alpha-quartz silicon dioxide, Mg_Si–C_O center, charge 0, spin 1, about C1 symmetry, nucleus: Si with 3 O at 1.62 Å and 1 C at 1.84 Å, 1.84 Å from the atom with the most spin by PBEsol on HSE06 geometries (remark: the ground state is unsure) -> net spin on the atom (in its Voronoi cell) 0.100 electrons
monoclinic hafnia in P2_1/c, Ru_i defect, charge +3, spin 1/2, about Ci symmetry, nucleus: Hf with 7 O at 2.03 to 2.22 Å, 3.83 Å from the atom with the most spin, mean of 2 alike by DD-PBE0 on HSE06 geometries -> net spin on the atom (in its Voronoi cell) 0.003 electrons
silicon-I, Ga_Si–Al_Si center, charge -1, spin 1/2, about C3v symmetry, nucleus: Si with 3 Si at 2.34 to 2.35 Å and 1 Al at 2.41 Å, 4.04 Å from the atom with the most spin, mean of 3 alike by r²SCAN on HSE06 geometries -> net spin on the atom (in its Voronoi cell) 0.025 electrons
4H-silicon carbide, Zn_Si defect, 4H polytype, charge -1, spin 1/2, on the hexagonal site of Si, about Cs symmetry, nucleus: Si with 4 C at 1.86 to 1.90 Å, 1.86 Å from the atom with the most spin, mean of 2 alike by r²SCAN on HSE06 geometries -> net spin on the atom (in its Voronoi cell) 0.004 electrons